With RPBE at r2SCAN's lattice, we obtain for C_{O}-Mg_{Hf} in polar orthorhombic hafnium oxide [Pca2_1] (charge +2, at a 3-fold site of O, C1 symmetry) a mean distance from C to 2 O neighbours (for the defect's C) of 1.321 Å.

Calculations on C_{O}-Ta_{Hf} in ordered Hf0.5Zr0.5O2 [Pc] (polar orthorhombic phase, Hf and Zr in alternate (001) planes, charge +3, at a 3-fold site of O, C1 symmetry) with PBEsol at r2SCAN's lattice yield a mean distance from C to 2 O neighbours (for the defect's C) of 1.487 Å.

With RPBE at r2SCAN's lattice, we obtain for C on O's site next to Y on Zr's site in monoclinic ZrO2 [P21/c] (charge +3, at a 3-fold site of O, C1 symmetry) a mean distance from C to 2 O neighbours (for the defect's C) of 1.321 Å.